Computed values

We ran r2SCAN+U+rVV10 on Cu4RbCl7 [Pmn21, #31] and found that its volume is 22.9 Å³/atom.